Pt2ZnCoO4 in P2/m, P substituting for O (next to 1 Co, 1 Pt and 2 Zn), 1 in 16 | WC (remark: doubtful) | DOS within ~0.4 eV of E$_F$ 0.462 states/eV per atom
Ti$_2$HfCN$_2$ in I4/mmm, neutral antisite Hf on the Ti sublattice, supercell of 30 atoms | PBEsol | DOS within ~0.4 eV of E$_F$ 0.338 states/eV per atom
Pt3PdGeSi3 in Pm | PBEsol | DOS within ~0.4 eV of E$_F$ 0.268 states/eV per atom
ZrAl3-type Pd$_3$Tl in I4/mmm | r2SCAN+D3(BJ)-ATM (remark: doubtful) | DOS within ~0.4 eV of E$_F$ 0.377 states/eV per atom